First-principles data

| Crystal | Symmetry | System | Functional | Remark | Result |
|---|---|---|---|---|---|
| MoC | P-6m2, No. 187 | W at an interstitial site (W<sub>i</sub>) | optB86b-vdW on r2SCAN geometries | not checked against measurements; it pushes an atom of Mo off its site | solution energy (against bulk W) 8.81 eV |
| cleavage of the Ge–O bond by HF in water for the Ge(SiH<sub>3</sub>)<sub>3</sub>-OH cluster model of SiGe | - | 3 further explicit waters, etchant at 1 mol/L, direct path with no adduct | r2SCAN-D4/SMD//B3LYP-D4 | this method missed its lab check | Gibbs energy barrier at 25 °C (largest rise from the reactants or any minimum reached first) 60.8 kJ/mol; log10 of the Eyring rate per bond in s⁻¹ (25 °C, 1 mol/L of etchant) 2.1 |
| fluorine-terminated m-HfO<sub>2</sub>(001) with a bridging F density of 7.6 nm⁻² | - | surface Hf atom (bonded to 4 O and 2 F, and to O of the adsorbate; 1.0 Å below the adsorbate-free surface's top heavy atom) beside intact adsorbed acetic acid, coverage 0.95 per nm² | PBEsol ΔSCF on r2SCAN+rVV10 geometries | its lab check passed, but had no case like this; one of several forms of this termination; the surface is metastable, as it has a lower form; less sure for a transition metal in a compound | core-level Hf 4f7/2 binding-energy shift (relative to the substrate's own line) 0.28 eV |
| TiAl | P4/mmm, No. 123 | interstitial Cl (Cl<sub>i</sub>) diffusion, in the fastest direction, along [001], under 1 bar each of HCl and H2, as if the solution stayed dilute and no compound formed | r2SCAN + harmonic transition-state theory | not checked against measurements; run without spin, though r2SCAN would give the crystal moments | log10 of the permeability in atoms/(m s) (100 °C) -46.7; log10 of the permeability in atoms/(m s) (400 °C) -18.0; log10 of the permeability in atoms/(m s) (800 °C) -4.6 |
| CoSi<sub>2</sub> | Fm-3m, No. 225 | brittle cleavage along a (111) sheet of Mn solutes occupying Co lattice sites, fluorite-type structure, 2.05 Mn per nm² or 1 per 4 primitive cells of the plane, neutral cell, cut between atomic planes 1.53 Å apart, with Si outermost on both sides | r2SCAN+rVV10 on r2SCAN geometries | not checked against measurements | change in the rigid work of separation per Mn atom (from the pure crystal's) -0.34 eV; peak traction (in rigid separation, estimated at r2SCAN's peak opening) 31.1 GPa; relative change in the peak traction (from the pure crystal's, estimated at r2SCAN's peak opening) -2.4 % |
| Rh(cyclo[C(CHCH<sub>3</sub>)CHCHCHCH])(cod)* → Rh(cod)* + cyclo[C(CHCH<sub>3</sub>)CHCHCHCH]* on Rh(211) | - | cod: 1,5-cyclooctadiene | harmonic transition-state theory on rev-vdW-DF2 | this method missed its lab check on barriers; a bond is so stretched that an adsorbate may be little more than its pieces; an adsorbate's ring lies on the surface, and has nearly left its metal | log10 of the forward rate constant in s⁻¹ (200 °C) 9.7; log10 of the forward rate constant in s⁻¹ (300 °C) 10.1; log10 of the forward rate constant in s⁻¹ (400 °C) 10.5 |
| amorphous Ga-Zn oxide (Ga:Zn = 2:1) | - | O atom (bonded to 2 Ga and 1 Zn; 3.02 Å from the defect) at an O vacancy holding one H (charge -1; as H on metal; the missing O was bonded to 2 Ga and 1 Zn; nearest metals Ga at 1.6 Å, Zn at 1.8 Å, Ga at 3.1 Å, Zn at 3.4 Å and Ga at 3.5 Å) | r2SCAN | not checked against measurements; a learned potential made the glass; metals trap two of the electrons; without the cell's charged background, about 0.2 eV higher per unit of positive charge; with the core hole its sign may differ | initial-state O 1s binding-energy shift (relative to its element's mean in the defect-free film) -0.17 eV; initial-state O 1s binding-energy shift (relative to the same atom without the defect) 0.08 eV |
| monoclinic ZrO2 | P21/c | S on O's site, charge -1, spin 1/2, on the O site with 3 Zr at a mean 2.09 Å, about C1 symmetry, nucleus: Zr with 7 O at 2.06 to 2.30 Å, 5.63 Å from the atom with the most spin | DD-PBE0 on HSE06 geometries | hardly checked against measurements for such a metal; the orbital term is left out, and may be large; the isotropic part lacks core polarization | axial ⁹¹Zr hyperfine coupling b (A∥ = a + 2b) 0.32 MHz |
| gaseous SeCl(SMe) | - | name: chloro(methanethiolato)selenium | binary-encounter-Bethe (BEB) theory on Hartree-Fock orbitals with an ωB97M-V threshold | this method missed its lab check | peak total electron-impact ionization cross section 13.5 Å² |
| Ge | Fd-3m, No. 227 | substitutional Si on the Ge site at a perfect screw dislocation, Burgers vector 1/2⟨110⟩, line along ⟨110⟩, core structure: glide set, reconstructed with a double period, one defect per 16.1 Å of line | dielectric-dependent r2SCAN hybrid on r2SCAN geometries | the same calculation in r2SCAN missed its lab check in Si; only the best place tried, as it's hardly bound or is repelled; an electronic state is unsure | binding energy to the dislocation (positive if they attract, charge 0) 0.02 eV |
| OH-terminated α-cristobalite SiO<sub>2</sub>(101) with 4.9 single Si-OH groups per nm² | - | band of the Si-O stretch of OH bonded to Si (mixed with the bend of OH bonded to Si; motion of the slab's own bonds; 10 modes per cell) at the reacting site before the step O-H* + RuCpEt(CO)2 → O-Ru(C5H5)(CO)2* + C2H6, 1.6 nm² cell | rev-vdW-DF2 | such values missed their lab check in r2SCAN+rVV10 | harmonic wavenumber (intensity-weighted mean) 902 cm-1 |
| Si | - | defect pair of a substitutional Au impurity and a substitutional Ga impurity (Au<sub>Si</sub>–Ga<sub>Si</sub>), in its lowest form at each charge | r2SCAN | the spin is unsure | lowest principal value of the elastic dipole (positive if it expands the crystal) (charge 0) -2.3 eV; middle principal value of the elastic dipole (positive if it expands the crystal) (charge 0) 7.0 eV; highest principal value of the elastic dipole (positive if it expands the crystal) (charge 0) 7.0 eV |
| Si<sub>0.5</sub>Ge<sub>0.5</sub>(100) with every Si–Ge dimer saturated by OH (on Si) and H (on Ge), adjacent dimers in a row oppositely oriented | - | O atom (in O3Ru; bonded to Ru, and to 2 Si of the surface) of reacted RuO4 (split into O2Ru (on Ge and Si), O (on Si) and O (on Ge and Si)), coverage 0.82 per nm² | r2SCAN ΔSCF on r2SCAN+rVV10 geometries | its lab check passed, but had no case like this; one random arrangement of the alloy; other products may be lower | core-level O 1s binding energy (from the vacuum level of the adsorbate-free surface, calibrated to one measured line) 536.34 eV |
| Mn/Mo(211) (single adatom) | - | - | transition-state theory on PBEsol with r2SCAN+rVV10's prefactor | the same calculation in r2SCAN+rVV10 missed its lab check on barriers | rate per path of hopping in the second easiest direction (25 °C) 5.5e-15 s⁻¹; rate per path of hopping in the second easiest direction (100 °C) 1.4e-09 s⁻¹; rate per path of hopping in the second easiest direction (250 °C) 0.0020 s⁻¹; rate per path of hopping in the second easiest direction (400 °C) 5.3 s⁻¹ |
| amorphous InGaZnO4 with 6.9 OH per nm² | - | band of the O-H stretch of weakly hydrogen-bonded OH bonded to Ga (one mode per cell) at the reacting site before the step O-H* + O-SiH2(NHtBu)* → (O)2SiH2* + tBuNH2 (earlier: SiH2(NHtBu)2 binds at O-H and loses NHtBu as tBuNH2), 1.2 nm² cell | PBEsol | not checked against measurements; one small patch, and a learned potential made the glass; rough, from few k-points | infrared intensity (per cell, summed over both in-plane directions) 160 km/mol |
| amorphous indium gallium zinc oxide with an atomic ratio of In:Ga:Zn = 3:2:1 | - | Ga atom (bonded to 4 O at 1.79 to 1.91 Å), defect-free, quenched sample 7 | LAK on r2SCAN geometries | such values missed their lab check; a learned potential made the glass; the sign means little, as η is near 1 | quadrupole coupling C_Q of ⁷¹Ga 22.8 MHz |
| germanium substituting for hafnium near the interface of amorphous HfO<sub>2</sub> on amorphous SiO<sub>2</sub> | - | 0.1 Å into the amorphous HfO2 from interface 2, at a site bonded to 7 O | HSE06 | one site in one model; a metastable level; includes a wider rearrangement of the stack; not converged with the cell's size; this method missed its lab check | transition level above valence band of amorphous HfO2 (-1/-2) 2.59 eV; transition level below conduction band of amorphous HfO2 (-1/-2) 2.97 eV; transition level above valence band of amorphous SiO2 (-1/-2) 3.05 eV; transition level below conduction band of amorphous SiO2 (-1/-2) 4.42 eV |
| Ta<sub>5</sub>N<sub>6</sub> | P6<sub>3</sub>/mcm, No. 193 | substitutional Mg impurity at the Ta site (Mg<sub>Ta</sub>), the lowest of the inequivalent sites | r2SCAN | not checked against measurements; the ideal crystal is unstable in this method | solution energy (against bulk Mg and bulk Ta) -1.54 eV |
| 4H-SiC | - | defect pair of C on the Si site and a Si vacancy (C<sub>Si</sub>–V<sub>Si</sub>), on the hexagonal site of Si and the quasi-cubic site of Si, net spin 2 μB at charge -2 and 1 μB at charge -3 | HSE06 | the spin is unsure; from an extrapolated curve; such barriers missed their lab check, and real ones can be far lower | classical capture barrier from the configuration-coordinate curves (electron capture at charge -2) 0.00 eV |
| extra Ag atom in organosilicate glass (SiCOH) with one methyl group to three Si | - | charge 0, mean over cells' lowest sites | HSE06 on r2SCAN geometries | not checked against measurements; the glass is a bond-switching model | solution energy (against a free Ag atom) 0.09 eV |
| second transition state in the aqueous cleavage of the Si-C bond of Si(OH)2F-CH2SiH3 (a cluster model of SiC or SiCO) by water (helped by NH3) | - | 3 further explicit waters, etchant at 1 mol/L, associative path; at this point: Si-C breaks and H transfer | ωB97M-V/SMD//B3LYP-D4 | - | Si-C Wiberg bond order (bond to the leaving group) 0.14; intrinsic atomic orbital charge on the central Si 1.96 e; intrinsic atomic orbital charge on the leaving C -1.23 e |
| F-decorated V_O near the interface of HfO<sub>2</sub>/SiO<sub>2</sub>/Si(001) | - | 0.1 Å into the amorphous SiO2 from interface 1, the upper (001) face of Si against SiO2 | HSE06 | one site in one model | net spin moment (charge state +1) 0.00 μB; length of the F atom's shortest bond, to Si (charge state +1) 1.778 Å; intrinsic atomic orbital (IAO) charge of the F atom (charge state +1) -0.46 e |
| clean W(110) surface after addition of 7.1 F/nm² | - | recoil ejection of WF2 from the surface, kick along the outward normal to the group WF2 as a whole with ligands that it shared with its neighbours, which has 10 W-W and 3 F-W bonds to the surface and whose W lies 1.55 Å below the highest atom, 0.85 nm² cell at 0 K | r2SCAN | - | mean length of its W-W bonds to the surface (before the kick) 2.92 Å; mean length of its F-W bonds to the surface (before the kick) 2.17 Å; mean W-F bond length within the group (before the kick) 2.25 Å; total Bader charge of the group (before the kick) -1.02 e; Bader charge of the kicked W (before the kick) 0.36 e; mean Bader charge of the W bonded to it (before the kick) 0.20 e |
| an extra W atom in amorphous SiO2 | - | charge +1, Fermi level at mid-gap, mean over cells' lowest sites | DD-PBE0 on r2SCAN geometries | not checked against measurements; a learned potential made the glass; this method may prefer other sites | solution energy (against a free W atom) -2.04 eV |
| amorphous In-Zn oxide (In:Zn = 1:1) | - | O atom (bonded to 1 In and 3 Zn; 3.87 Å from the defect) at an O vacancy (charge +2; the missing O was bonded to 2 In and 2 Zn; nearest metals In at 2.2 Å, Zn at 2.3 Å, Zn at 2.5 Å, In at 2.7 Å and Zn at 2.9 Å) | LAK on r2SCAN geometries | such values missed their lab check; a learned potential made the glass; includes a lasting rearrangement of the glass | quadrupole coupling C_Q of ¹⁷O -2.35 MHz |
| cubic Y2O3 | Ia-3 | Al on Y's site next to Si on Y's site, in its lowest form at each charge | HSE06 | its two charges lie on unlike sites or axes; not checked against measurements | transition level above valence band (+1/-1) 4.82 eV; pressure coefficient of the transition level's height above the valence band (+1/-1) 54 meV/GPa; pressure coefficient of the transition level's depth below the conduction band (+1/-1) -25 meV/GPa |
| gas-phase dissociation BPhCl2 → BCl2 + Ph | - | - | ωB97M-V//ωB97X-D3(BJ) | not checked against measurements | bond dissociation energy at 0 K 5.19 eV |
| the aqueous conversion of [Ag(C2H3N3)2]⁺ (linear, singlet, ligand bound by 2 ring N, protonated at ring N ×2) to [Ag(C2H3N3)2(H2O)]⁺ (T-shaped, singlet, ligand bound by 2 ring N, protonated at ring N ×2) | - | balanced by liquid water; ligand, in any protonation state: 1,2,4-triazole | r2SCAN-D4/SMD//B3LYP-D4 with no outer waters | not checked against measurements | standard Gibbs energy change at 25 °C 5.6 kJ/mol |
| O vacancy close to the interface of a HfO<sub>2</sub>/SiO<sub>2</sub> gate stack on Si<sub>0.5</sub>Ge<sub>0.5</sub>(001) biaxially strained to match Si | - | 0.3 Å into the Si0.5Ge0.5 from interface 1, the upper (001) face of Si0.5Ge0.5 against SiO2, total charge +1, reaction: Si-H-Si → Si-Si + H on a nearby anion | HISS + transition-state theory with a kT/h prefactor | one path at one site in one model; the products have a lower arrangement; not checked against measurements | log10 of the zero-point-corrected reverse rate per second (at 125 °C) -4.6; log10 of the zero-point-corrected reverse rate per second (at 400 °C) 2.8 |
| gaseous InCl2(OPh) | - | name: dichloro(phenoxo)indium | binary-encounter-Bethe (BEB) theory on G0W0 levels//ωB97X-D3(BJ) | not checked against measurements | electron energy at the peak of the ionization cross section 75 eV |
| zircon-type ZrSiO<sub>4</sub> | - | defect pair of a substitutional Al impurity at the Si site and an O vacancy (Al<sub>Si</sub>–V<sub>O</sub>), charge 0, spin 1/2, about Cs symmetry, nucleus: Zr with 8 O at 2.12 to 2.28 Å, 3.63 Å from the atom with the most spin | DD-PBE0 on HSE06 geometries | the isotropic part is numerically unsure by about 3 MHz; the isotropic part lacks core polarization | isotropic ⁹¹Zr hyperfine coupling a -14.2 MHz |
| clean α-Al<sub>2</sub>O<sub>3</sub>(1-102) surface | - | etch step *AlF2 + HF(g) → *AlF2-F + H (on 1 O), where F is shared with Al (HF splitting its H-F bond; once the site has reacted with 2 HF), 1.22 nm² cell | r2SCAN+rVV10 | charges from the smooth valence density | total Bader charge of the atoms that came from the gas (with the products adsorbed) -0.21 e |